Relaxed structures from a DFT study of WCl5 adsorbed on Si-terminated tetragonal WSi2(112) precovered with 4.8 CH3 per nm²

They can include metastable forms and reference structures, such as a clean host or a free molecule. Learned potentials proposed many of the starting structures, and made any amorphous part.

A slab (C6Cl5H18Si60W25, net moment 1.4 μB), relaxed in rev-vdW-DF2 with the first 48 atoms held:
114
Lattice="12.8777 0 0 -3.2607 9.6582 0 0 0 30" pbc="T T F"
Si 3.079 3.092 6
Si 9.518 3.092 6
Si -0.154 6.311 6
Si 6.285 6.311 6
Si 3.051 9.531 6
Si 9.49 9.531 6
Si 5.51 2.3 6.67
Si 11.949 2.3 6.67
Si 2.276 5.519 6.67
Si 8.715 5.519 6.67
Si -0.957 8.739 6.67
Si 5.482 8.739 6.67
W 1.479 1.485 7.321
W 7.918 1.485 7.321
W 4.685 4.705 7.321
W 11.124 4.705 7.321
W 1.451 7.924 7.321
W 7.89 7.924 7.321
Si 3.887 0.671 7.973
Si 10.326 0.671 7.973
Si 0.654 3.89 7.973
Si 7.093 3.89 7.973
Si 3.86 7.109 7.973
Si 10.299 7.109 7.973
Si 3.085 3.098 8.643
Si 9.524 3.098 8.643
Si -0.148 6.317 8.643
Si 6.29 6.317 8.643
Si 3.057 9.537 8.643
Si 9.496 9.537 8.643
W 5.493 2.283 9.294
W 11.932 2.283 9.294
W 2.26 5.503 9.294
W 8.699 5.503 9.294
W -0.973 8.722 9.294
W 5.465 8.722 9.294
Si 1.462 1.468 9.946
Si 7.901 1.468 9.946
Si 4.668 4.688 9.946
Si 11.107 4.688 9.946
Si 1.435 7.907 9.946
Si 7.874 7.907 9.946
Si 3.893 0.676 10.616
Si 10.332 0.676 10.616
Si 0.66 3.896 10.616
Si 7.099 3.896 10.616
Si 3.866 7.115 10.616
Si 10.304 7.115 10.616
W 3.085 3.099 11.252
W 9.525 3.101 11.256
W -0.146 6.321 11.261
W 6.29 6.32 11.253
W 3.058 9.537 11.265
W 9.498 9.539 11.254
Si 5.513 2.296 11.89
Si 11.949 2.303 11.887
Si 2.276 5.524 11.894
Si 8.716 5.523 11.887
Si -0.954 8.74 11.894
Si 5.477 8.743 11.891
Si 1.452 1.458 12.787
Si 7.891 1.46 12.816
Si 4.655 4.676 12.791
Si 11.1 4.684 12.796
Si 1.433 7.908 12.816
Si 7.86 7.898 12.795
W 3.905 0.695 13.146
W 10.348 0.693 13.131
W 0.673 3.909 13.136
W 7.114 3.913 13.131
W 3.883 7.127 13.147
W 10.315 7.131 13.138
Si 3.033 3.059 13.857
Si 9.484 3.058 13.866
Si -0.189 6.281 13.874
Si 6.254 6.266 13.861
Si 3.022 9.502 13.902
Si 9.451 9.498 13.862
Si 11.999 2.34 14.513
Si 5.494 2.421 14.514
Si 2.337 5.545 14.528
Si 8.763 5.562 14.515
Si 5.597 8.727 14.514
Si -0.956 8.825 14.526
C 11.984 2.329 16.412
C 5.438 2.638 16.393
C 2.307 5.429 16.419
C 8.746 5.54 16.414
C 5.806 8.672 16.395
C -1.067 8.807 16.417
H 5.285 3.711 16.598
H 6.878 8.517 16.604
H 2.018 0.174 16.783
H 11.249 1.616 16.814
H 0.109 2.062 16.785
H 6.401 2.338 16.832
H 11.746 3.34 16.782
H 1.645 4.62 16.758
H 8.04 4.797 16.811
H 3.327 5.245 16.794
H 9.758 5.309 16.784
H 1.971 6.388 16.842
H 8.47 6.537 16.793
H -1.881 8.153 16.762
H -0.11 8.467 16.841
H 5.507 9.636 16.833
H 4.638 2.05 16.865
H 5.214 7.874 16.864
Cl 2.498 8.993 17.198
Cl 7.628 1.174 19.165
Cl 3.857 0.317 19.634
W 2.748 9.304 19.553
Cl 3.296 7.123 19.722
Cl 2.972 9.589 21.837

A slab (C6Cl5H18Si60W25, net moment 1.4 μB), relaxed in rev-vdW-DF2 with the first 48 atoms held:
114
Lattice="12.8777 0 0 -3.2607 9.6582 0 0 0 30" pbc="T T F"
Si 3.079 3.092 6
Si 9.518 3.092 6
Si -0.154 6.311 6
Si 6.285 6.311 6
Si 3.051 9.531 6
Si 9.49 9.531 6
Si 5.51 2.3 6.67
Si 11.949 2.3 6.67
Si 2.276 5.519 6.67
Si 8.715 5.519 6.67
Si -0.957 8.739 6.67
Si 5.482 8.739 6.67
W 1.479 1.485 7.321
W 7.918 1.485 7.321
W 4.685 4.705 7.321
W 11.124 4.705 7.321
W 1.451 7.924 7.321
W 7.89 7.924 7.321
Si 3.887 0.671 7.973
Si 10.326 0.671 7.973
Si 0.654 3.89 7.973
Si 7.093 3.89 7.973
Si 3.86 7.109 7.973
Si 10.299 7.109 7.973
Si 3.085 3.098 8.643
Si 9.524 3.098 8.643
Si -0.148 6.317 8.643
Si 6.29 6.317 8.643
Si 3.057 9.537 8.643
Si 9.496 9.537 8.643
W 5.493 2.283 9.294
W 11.932 2.283 9.294
W 2.26 5.503 9.294
W 8.699 5.503 9.294
W -0.973 8.722 9.294
W 5.465 8.722 9.294
Si 1.462 1.468 9.946
Si 7.901 1.468 9.946
Si 4.668 4.688 9.946
Si 11.107 4.688 9.946
Si 1.435 7.907 9.946
Si 7.874 7.907 9.946
Si 3.893 0.676 10.616
Si 10.332 0.676 10.616
Si 0.66 3.896 10.616
Si 7.099 3.896 10.616
Si 3.866 7.115 10.616
Si 10.304 7.115 10.616
W 3.087 3.1 11.254
W 9.524 3.099 11.265
W -0.147 6.321 11.256
W 6.291 6.318 11.251
W 3.059 9.541 11.261
W 9.496 9.539 11.253
Si 5.513 2.301 11.894
Si 11.943 2.305 11.891
Si 2.277 5.522 11.886
Si 8.719 5.516 11.891
Si -0.956 8.742 11.887
Si 5.482 8.744 11.894
Si 1.448 1.46 12.795
Si 7.899 1.469 12.816
Si 4.658 4.678 12.787
Si 11.097 4.679 12.817
Si 1.428 7.903 12.796
Si 7.861 7.896 12.791
W 3.904 0.692 13.139
W 10.349 0.688 13.147
W 0.677 3.912 13.13
W 7.111 3.914 13.145
W 3.879 7.128 13.136
W 10.319 7.133 13.131
Si 3.04 3.06 13.862
Si 9.489 3.063 13.902
Si -0.188 6.277 13.865
Si 6.238 6.278 13.856
Si 3.017 9.501 13.874
Si 9.46 9.486 13.862
Si 12.067 2.287 14.514
Si 5.513 2.385 14.526
Si 2.328 5.558 14.513
Si 8.7 5.638 14.514
Si -0.907 8.78 14.515
Si 5.543 8.763 14.528
C -0.591 2.237 16.393
C 5.408 2.374 16.418
C 2.312 5.548 16.412
C 8.64 5.849 16.394
C 5.506 8.641 16.417
C -0.927 8.757 16.415
H 0.483 2.089 16.595
H 8.482 6.92 16.603
H 4.843 7.829 16.749
H 2.056 0.095 16.794
H 4.6 1.716 16.77
H 6.369 2.043 16.842
H -0.891 3.202 16.831
H 5.227 3.399 16.781
H 1.575 4.838 16.814
H 3.314 5.278 16.786
H 9.603 5.552 16.834
H 2.077 6.56 16.781
H -1.634 8.013 16.809
H 0.085 8.526 16.786
H 6.524 8.457 16.797
H 5.166 9.597 16.843
H 11.704 1.437 16.868
H 7.842 5.255 16.861
Cl 8.983 2.542 17.2
Cl 10.79 4.439 19.167
Cl 10.133 0.624 19.556
W 9.35 2.739 19.551
Cl 7.149 3.166 19.792
Cl 9.685 2.921 21.833

A slab (C6Cl5H18Si60W25, net moment 0.5 μB), relaxed in rev-vdW-DF2 with the first 48 atoms held:
114
Lattice="12.8777 0 0 -3.2607 9.6582 0 0 0 30" pbc="T T F"
Si 3.079 3.092 6
Si 9.518 3.092 6
Si -0.154 6.311 6
Si 6.285 6.311 6
Si 3.051 9.531 6
Si 9.49 9.531 6
Si 5.51 2.3 6.67
Si 11.949 2.3 6.67
Si 2.276 5.519 6.67
Si 8.715 5.519 6.67
Si -0.957 8.739 6.67
Si 5.482 8.739 6.67
W 1.479 1.485 7.321
W 7.918 1.485 7.321
W 4.685 4.705 7.321
W 11.124 4.705 7.321
W 1.451 7.924 7.321
W 7.89 7.924 7.321
Si 3.887 0.671 7.973
Si 10.326 0.671 7.973
Si 0.654 3.89 7.973
Si 7.093 3.89 7.973
Si 3.86 7.109 7.973
Si 10.299 7.109 7.973
Si 3.085 3.098 8.643
Si 9.524 3.098 8.643
Si -0.148 6.317 8.643
Si 6.29 6.317 8.643
Si 3.057 9.537 8.643
Si 9.496 9.537 8.643
W 5.493 2.283 9.294
W 11.932 2.283 9.294
W 2.26 5.503 9.294
W 8.699 5.503 9.294
W -0.973 8.722 9.294
W 5.465 8.722 9.294
Si 1.462 1.468 9.946
Si 7.901 1.468 9.946
Si 4.668 4.688 9.946
Si 11.107 4.688 9.946
Si 1.435 7.907 9.946
Si 7.874 7.907 9.946
Si 3.893 0.676 10.616
Si 10.332 0.676 10.616
Si 0.66 3.896 10.616
Si 7.099 3.896 10.616
Si 3.866 7.115 10.616
Si 10.304 7.115 10.616
W 6.273 6.305 11.212
W 3.076 3.084 11.283
W 9.53 3.093 11.292
W -0.139 6.312 11.304
W 3.053 9.538 11.262
W 9.49 9.557 11.253
Si 5.506 2.293 11.914
Si 2.286 5.509 11.907
Si 8.681 5.539 11.895
Si -0.964 8.731 11.866
Si 5.505 8.713 11.885
Si 11.924 2.302 12.015
Si 1.515 1.461 12.548
Si 4.728 4.74 12.721
Si 1.469 7.91 12.672
Si 7.848 1.449 12.792
Si 11.116 4.706 12.753
Si 7.755 7.818 12.91
W 7.095 3.92 13.142
W 3.923 7.133 13.132
W 10.297 7.179 13.112
W 10.297 0.631 13.155
W 3.896 0.656 13.167
W 0.745 3.915 13.206
Si 9.374 3.196 13.835
Si 9.414 9.546 13.834
Si 3.139 3.068 13.867
Si 2.965 9.44 13.909
Si -0.289 6.237 13.978
Si 2.386 5.629 14.449
Si 6.066 6.106 14.403
Si -0.907 8.656 14.415
Si 8.579 5.763 14.499
Si 5.448 8.762 14.499
Si 5.577 2.33 14.567
Si 0.655 2.008 14.804
H 10.535 1.078 15.117
C 10.193 2.179 15.202
H 11.09 2.718 15.542
H 9.455 2.137 16.019
C 5.746 5.854 16.273
W 0.758 6.172 16.33
C 8.842 5.774 16.375
Cl 2.153 8.128 16.373
C 5.47 9.007 16.387
C 5.527 2.152 16.459
H 4.699 6.077 16.507
H 8.363 0.363 16.609
C 1.101 1.625 16.606
H 5.965 4.819 16.565
H 9.909 5.595 16.563
Cl -1.009 7.982 16.59
H 2.139 1.271 16.696
H 5.076 1.192 16.751
Cl 2.615 4.692 16.785
H 8.6 6.771 16.776
H 6.499 8.925 16.774
H 6.546 2.206 16.874
H 4.935 2.967 16.901
Cl -0.814 4.519 16.906
H 8.251 5.017 16.907
H 6.375 6.513 16.884
H 4.82 8.299 16.913
H 0.433 0.84 16.992
H 0.982 2.532 17.212
Cl 0.837 6.524 18.693

A slab (C6Cl5H18Si60W25, net moment 1.3 μB), relaxed in rev-vdW-DF2 with the first 48 atoms held:
114
Lattice="12.8777 0 0 -3.2607 9.6582 0 0 0 30" pbc="T T F"
Si 3.079 3.092 6
Si 9.518 3.092 6
Si -0.154 6.311 6
Si 6.285 6.311 6
Si 3.051 9.531 6
Si 9.49 9.531 6
Si 5.51 2.3 6.67
Si 11.949 2.3 6.67
Si 2.276 5.519 6.67
Si 8.715 5.519 6.67
Si -0.957 8.739 6.67
Si 5.482 8.739 6.67
W 1.479 1.485 7.321
W 7.918 1.485 7.321
W 4.685 4.705 7.321
W 11.124 4.705 7.321
W 1.451 7.924 7.321
W 7.89 7.924 7.321
Si 3.887 0.671 7.973
Si 10.326 0.671 7.973
Si 0.654 3.89 7.973
Si 7.093 3.89 7.973
Si 3.86 7.109 7.973
Si 10.299 7.109 7.973
Si 3.085 3.098 8.643
Si 9.524 3.098 8.643
Si -0.148 6.317 8.643
Si 6.29 6.317 8.643
Si 3.057 9.537 8.643
Si 9.496 9.537 8.643
W 5.493 2.283 9.294
W 11.932 2.283 9.294
W 2.26 5.503 9.294
W 8.699 5.503 9.294
W -0.973 8.722 9.294
W 5.465 8.722 9.294
Si 1.462 1.468 9.946
Si 7.901 1.468 9.946
Si 4.668 4.688 9.946
Si 11.107 4.688 9.946
Si 1.435 7.907 9.946
Si 7.874 7.907 9.946
Si 3.893 0.676 10.616
Si 10.332 0.676 10.616
Si 0.66 3.896 10.616
Si 7.099 3.896 10.616
Si 3.866 7.115 10.616
Si 10.304 7.115 10.616
W 3.087 3.102 11.257
W 9.525 3.099 11.253
W -0.149 6.321 11.255
W 6.292 6.321 11.26
W 3.059 9.538 11.253
W 9.497 9.538 11.263
Si 5.51 2.304 11.886
Si 11.95 2.297 11.891
Si 2.276 5.523 11.887
Si 8.713 5.525 11.896
Si -0.961 8.742 11.89
Si 5.486 8.738 11.895
Si 1.456 1.465 12.806
Si 7.891 1.46 12.784
Si 4.66 4.683 12.798
Si 11.097 4.678 12.789
Si 1.421 7.899 12.794
Si 7.868 7.903 12.822
W 3.91 0.694 13.13
W 10.343 0.693 13.149
W 0.674 3.915 13.132
W 7.114 3.906 13.135
W 3.875 7.131 13.136
W 10.32 7.126 13.15
Si 3.046 3.06 13.869
Si 9.478 3.056 13.858
Si -0.186 6.272 13.867
Si 6.247 6.276 13.873
Si 3.011 9.5 13.857
Si 9.465 9.506 13.88
Si 5.564 2.34 14.514
Si 11.953 2.404 14.516
Si 8.801 5.511 14.534
Si 2.316 5.573 14.516
Si -0.859 8.749 14.513
Si 5.461 8.836 14.53
C 5.563 2.324 16.412
C 11.941 2.575 16.401
C 8.736 5.357 16.426
C 2.299 5.562 16.415
C -0.688 8.757 16.399
C 5.313 8.776 16.422
H -1.089 3.64 16.643
H 0.382 8.638 16.639
H 8.351 4.369 16.718
H 4.343 8.349 16.718
H 2.246 0.074 16.796
H 4.819 1.623 16.818
H 6.563 2.037 16.776
H 0.044 2.274 16.807
H 5.347 3.338 16.787
H 1.591 4.822 16.815
H 3.311 5.334 16.788
H 8.069 6.128 16.839
H 2.02 6.561 16.786
H 6.115 8.15 16.839
H 8.683 0.124 16.856
H 11.159 1.977 16.888
H 9.732 5.51 16.869
H -1.263 7.963 16.894
Cl 8.812 8.841 17.113
Cl 10.365 0.787 19.359
Cl 10.445 7.158 19.357
W 8.778 8.805 19.379
Cl 7.381 7.385 20.424
Cl 0.525 0.534 20.507

A slab (C6Cl5H18Si60W25, net moment 1.4 μB), relaxed in rev-vdW-DF2 with the first 48 atoms held:
114
Lattice="12.8777 0 0 -3.2607 9.6582 0 0 0 30" pbc="T T F"
Si 3.079 3.092 6
Si 9.518 3.092 6
Si -0.154 6.311 6
Si 6.285 6.311 6
Si 3.051 9.531 6
Si 9.49 9.531 6
Si 5.51 2.3 6.67
Si 11.949 2.3 6.67
Si 2.276 5.519 6.67
Si 8.715 5.519 6.67
Si -0.957 8.739 6.67
Si 5.482 8.739 6.67
W 1.479 1.485 7.321
W 7.918 1.485 7.321
W 4.685 4.705 7.321
W 11.124 4.705 7.321
W 1.451 7.924 7.321
W 7.89 7.924 7.321
Si 3.887 0.671 7.973
Si 10.326 0.671 7.973
Si 0.654 3.89 7.973
Si 7.093 3.89 7.973
Si 3.86 7.109 7.973
Si 10.299 7.109 7.973
Si 3.085 3.098 8.643
Si 9.524 3.098 8.643
Si -0.148 6.317 8.643
Si 6.29 6.317 8.643
Si 3.057 9.537 8.643
Si 9.496 9.537 8.643
W 5.493 2.283 9.294
W 11.932 2.283 9.294
W 2.26 5.503 9.294
W 8.699 5.503 9.294
W -0.973 8.722 9.294
W 5.465 8.722 9.294
Si 1.462 1.468 9.946
Si 7.901 1.468 9.946
Si 4.668 4.688 9.946
Si 11.107 4.688 9.946
Si 1.435 7.907 9.946
Si 7.874 7.907 9.946
Si 3.893 0.676 10.616
Si 10.332 0.676 10.616
Si 0.66 3.896 10.616
Si 7.099 3.896 10.616
Si 3.866 7.115 10.616
Si 10.304 7.115 10.616
W 9.483 9.528 11.22
W 3.078 3.112 11.285
W 9.523 3.097 11.272
W -0.154 6.314 11.263
W 6.299 6.313 11.27
W 3.056 9.524 11.281
Si 5.51 2.306 11.902
Si 11.951 2.26 11.918
Si 8.712 5.512 11.923
Si -1.002 8.748 11.915
Si 5.501 8.716 11.921
Si 2.251 5.508 12.011
Si 1.398 7.971 12.548
Si 7.93 1.48 12.621
Si 11.135 4.714 12.612
Si 7.932 7.938 12.694
Si 1.38 1.397 12.847
Si 4.652 4.705 12.768
W 3.901 0.691 13.114
W 3.869 7.184 13.145
W 10.34 0.696 13.166
W 0.607 3.88 13.17
W 7.133 3.889 13.156
W 10.356 7.114 13.163
Si 3.124 2.964 13.822
Si 6.184 6.231 13.855
Si -0.178 6.26 13.932
Si 3.033 9.572 13.862
Si 9.216 2.795 14.252
Si 9.123 9.211 14.412
Si 11.703 2.523 14.479
Si 9.023 5.305 14.505
Si -1.213 9.071 14.496
Si 5.596 2.305 14.555
Si 5.436 8.885 14.561
Si 1.992 7.137 14.782
C 2.14 3.765 15.238
H 1.066 4.164 15.154
H 2.704 4.638 15.605
H 2.053 3 16.025
H 7.875 7.996 16.112
C 8.732 8.676 16.199
Cl 8.739 2.138 16.441
C 5.335 2.371 16.442
W 10.404 3.942 16.422
C -1.009 9.316 16.381
C 5.299 8.631 16.455
C 1.928 7.597 16.625
H 0.024 9.62 16.59
H 1.578 0.458 16.727
H 4.345 1.984 16.724
Cl -0.645 2.298 16.703
Cl 8.464 5.436 16.712
Cl -0.903 5.656 16.652
H 5.269 7.555 16.681
H 9.551 8.116 16.665
H 5.425 3.416 16.78
H 2.148 8.663 16.777
H 4.375 9.09 16.833
H 8.444 9.509 16.85
H 6.104 1.791 16.971
H -1.237 8.405 16.95
H 6.141 9.09 16.984
H 2.724 7.018 17.121
H 0.971 7.356 17.1
Cl 10.243 3.743 18.76

A slab (C6Cl5H18Si60W25, net moment 1.4 μB), relaxed in rev-vdW-DF2 with the first 48 atoms held:
114
Lattice="12.8777 0 0 -3.2607 9.6582 0 0 0 30" pbc="T T F"
Si 3.079 3.092 6
Si 9.518 3.092 6
Si -0.154 6.311 6
Si 6.285 6.311 6
Si 3.051 9.531 6
Si 9.49 9.531 6
Si 5.51 2.3 6.67
Si 11.949 2.3 6.67
Si 2.276 5.519 6.67
Si 8.715 5.519 6.67
Si -0.957 8.739 6.67
Si 5.482 8.739 6.67
W 1.479 1.485 7.321
W 7.918 1.485 7.321
W 4.685 4.705 7.321
W 11.124 4.705 7.321
W 1.451 7.924 7.321
W 7.89 7.924 7.321
Si 3.887 0.671 7.973
Si 10.326 0.671 7.973
Si 0.654 3.89 7.973
Si 7.093 3.89 7.973
Si 3.86 7.109 7.973
Si 10.299 7.109 7.973
Si 3.085 3.098 8.643
Si 9.524 3.098 8.643
Si -0.148 6.317 8.643
Si 6.29 6.317 8.643
Si 3.057 9.537 8.643
Si 9.496 9.537 8.643
W 5.493 2.283 9.294
W 11.932 2.283 9.294
W 2.26 5.503 9.294
W 8.699 5.503 9.294
W -0.973 8.722 9.294
W 5.465 8.722 9.294
Si 1.462 1.468 9.946
Si 7.901 1.468 9.946
Si 4.668 4.688 9.946
Si 11.107 4.688 9.946
Si 1.435 7.907 9.946
Si 7.874 7.907 9.946
Si 3.893 0.676 10.616
Si 10.332 0.676 10.616
Si 0.66 3.896 10.616
Si 7.099 3.896 10.616
Si 3.866 7.115 10.616
Si 10.304 7.115 10.616
W 3.086 3.099 11.251
W 9.525 3.102 11.256
W -0.146 6.321 11.261
W 6.29 6.32 11.253
W 3.058 9.537 11.265
W 9.498 9.538 11.254
Si 5.513 2.296 11.891
Si 11.949 2.303 11.886
Si 2.276 5.524 11.894
Si 8.716 5.523 11.887
Si -0.954 8.739 11.894
Si 5.477 8.743 11.891
Si 1.452 1.458 12.787
Si 7.891 1.46 12.816
Si 4.655 4.676 12.79
Si 11.1 4.684 12.796
Si 1.433 7.907 12.816
Si 7.86 7.898 12.795
W 3.905 0.695 13.145
W 10.349 0.693 13.13
W 0.673 3.908 13.136
W 7.113 3.913 13.132
W 3.883 7.127 13.148
W 10.315 7.131 13.139
Si 3.033 3.058 13.856
Si 9.484 3.058 13.865
Si -0.189 6.281 13.874
Si 6.254 6.266 13.862
Si 3.023 9.502 13.902
Si 9.451 9.499 13.862
Si 11.999 2.34 14.512
Si 5.496 2.417 14.514
Si 2.338 5.542 14.528
Si 8.764 5.562 14.516
Si 5.6 8.728 14.513
Si -0.953 8.823 14.526
C 11.984 2.33 16.412
C 5.436 2.619 16.395
C 2.298 5.416 16.417
C 8.744 5.54 16.415
C 5.823 8.681 16.392
C -1.056 8.814 16.419
H 5.273 3.689 16.61
H 6.899 8.541 16.591
H 1.644 4.595 16.745
H 2.013 0.18 16.779
H 11.249 1.618 16.814
H 0.108 2.064 16.785
H 6.4 2.323 16.834
H 11.746 3.341 16.78
H 8.038 4.795 16.81
H 3.317 5.245 16.799
H 9.756 5.31 16.786
H 1.944 6.367 16.843
H 8.466 6.537 16.794
H -1.857 8.149 16.773
H -0.091 8.494 16.842
H 5.515 9.643 16.83
H 4.64 2.02 16.86
H 5.248 7.875 16.868
Cl 2.523 8.962 17.207
Cl 7.561 1.209 19.189
Cl 3.769 7.026 19.503
W 2.92 9.115 19.556
Cl 0.71 9.461 19.839
Cl 3.284 9.257 21.836
